DFT results

crystal & method & remark & result \\
\hline
substitutional vanadium at the Mo site with an adjacent H adatom in free-standing monolayer 2H-MoSe₂ & rev-vdW-DF2 & the same atoms are lower as another defect; a lower bound, as the guest's own compounds aren't counted; not checked against measurements & charge-neutral defect formation energy for molybdenum-rich growth, with vanadium from the body-centered cubic metal and hydrogen from H₂ gas 0.72 eV; charge-neutral defect formation energy for selenium-rich growth, with vanadium from the body-centered cubic metal and hydrogen from H₂ gas -1.13 eV \\
S on Mo's site in free-standing monolayer MoS2 (2H) under 2% biaxial tension & rev-vdW-DF2 & not checked against measurements & formation energy when neutral (from α-S and bcc Mo) 5.63 eV; neutral-state formation energy at the Mo-rich chemical potential limit 6.95 eV; neutral-state formation energy at the S-rich chemical potential limit 2.99 eV \\
silicon atom replacing gallium in a free-standing GaS monolayer & HSE06 hybrid DFT & not checked against measurements & formation energy when neutral (from diamond-structure Si and solid Ga) 2.12 eV \\
N-site In substitutional in a freestanding hexagonal BN sheet & r²SCAN+rVV10 & a lower bound, as the guest's own compounds aren't counted; not checked against measurements & neutral defect formation energy under B-rich conditions, with μ_In referenced to solid In 6.13 eV; neutral defect formation energy under N-rich conditions, with μ_In referenced to solid In 8.81 eV \\
Ti adatom on free-standing monolayer InSe & rev-vdW-DF2 & not checked against measurements & formation energy of the neutral defect relative to hcp Ti 1.65 eV \\
Zr adsorbed on free-standing single-layer 2H-WS₂ & HSE06 hybrid DFT & the same atoms are lower as another defect; not checked against measurements & formation energy of the neutral defect relative to hcp Zr 3.88 eV \\
Nb substitutional at the W site of freestanding single-layer 2H-WSe₂ & HSE06 hybrid DFT & depends on the cell's size; not checked against measurements & neutral formation energy from bcc Nb and bcc W -0.88 eV \\
P substitutional at the Mo site of freestanding single-layer 2H-MoTe₂ & HSE06 hybrid DFT & a lower bound, as the guest's own compounds aren't counted; not checked against measurements & formation energy of the defect in its neutral state, Mo-rich, with P from black P 3.41 eV; formation energy of the defect in its neutral state, Te-rich, with P from black P 2.41 eV \\
Ti adsorbed on free-standing monolayer 1T-PtSe₂ & rev-vdW-DF2 & the same atoms are lower as another defect; not checked against measurements & formation energy of the neutral defect relative to hcp Ti -0.04 eV \\
W_Zr defect in a free-standing 1T-ZrS₂ monolayer & r²SCAN+rVV10 & a lower bound, as the guest's own compounds aren't counted; not checked against measurements & formation energy of the neutral defect, Zr-rich, relative to body-centred cubic W 4.57 eV; formation energy of the neutral defect, S-rich, relative to body-centred cubic W -0.62 eV \\